Computed values

## TaN (P-6m2), C at a vacancy trap on the Ta sublattice, C coordinated to 1 N, host N in off-lattice positions
r2SCAN+rVV10 on rescaled r2SCAN geometries results
remark: not checked against measurements
ZPE-uncorrected E_bind(C_i–vacancy) with attraction taken as positive: 3.06 eV
C–vacancy binding energy (relative to interstitial C, positive for attraction, with r2SCAN ZPE correction): 3.07 eV

## Al2Au (Fm-3m), C at a vacancy trap on the Au sublattice, C in 6-fold Al coordination
r²SCAN results
remark: not checked against measurements
ZPE-uncorrected E_bind(C_i–vacancy) with attraction taken as positive: 2.67 eV
interstitial C–vacancy binding energy including zero-point energy (positive = attractive): 2.72 eV

## AlNi3 (Pm-3m), C at a vacancy trap on the Ni sublattice, C in 5-fold Ni coordination
r²SCAN results
remark: not checked against measurements; run without spin, though r2SCAN would give the crystal moments
ZPE-uncorrected E_bind(C_i–vacancy) with attraction taken as positive: 0.17 eV
interstitial C–vacancy binding energy including zero-point energy (positive = attractive): 0.18 eV

## CoSi (P2_13), C at a vacancy trap on the Co sublattice, C adjacent to 2 Co and 4 Si
r2SCAN+rVV10 on rescaled r2SCAN geometries results
remark: not checked against measurements
ZPE-uncorrected E_bind(C_i–vacancy) with attraction taken as positive: 0.77 eV
C–vacancy binding energy (relative to interstitial C, positive for attraction, with r2SCAN ZPE correction): 0.81 eV

## V (Im-3m), C bound to a monovacancy, C in 6-fold V coordination
RPBE on rescaled r2SCAN geometries results
remark: not checked against measurements; run without spin, though r2SCAN would give the crystal moments
ZPE-uncorrected E_bind(C_i–vacancy) with attraction taken as positive: 0.33 eV
C–vacancy binding energy (relative to interstitial C, positive for attraction, with r2SCAN ZPE correction): 0.33 eV

## Pt (Fm-3m), C bound to a monovacancy, C in 5-fold Pt coordination
r2SCAN+rVV10 on rescaled r2SCAN geometries results
remark: not checked against measurements; run without spin, though r2SCAN would give the crystal moments
ZPE-uncorrected E_bind(C_i–vacancy) with attraction taken as positive: 0.19 eV
C–vacancy binding energy (relative to interstitial C, positive for attraction, with r2SCAN ZPE correction): 0.21 eV

## Co (Fm-3m), C bound to a monovacancy, FM, C coordinated by 5 Co
PBEsol on rescaled RPBE geometries results
remark: not checked against measurements
ZPE-uncorrected E_bind(C_i–vacancy) with attraction taken as positive: 0.17 eV
energy released on trapping interstitial carbon at the vacancy (positive if exothermic, with RPBE zero-point correction): 0.18 eV

## AlNi (Pm-3m), C at a vacancy trap on the Ni sublattice, C adjacent to 1 Ni and 4 Al
r2SCAN+rVV10 on rescaled r2SCAN geometries results
remark: not checked against measurements
ZPE-uncorrected E_bind(C_i–vacancy) with attraction taken as positive: 0.48 eV
C–vacancy binding energy (relative to interstitial C, positive for attraction, with r2SCAN ZPE correction): 0.50 eV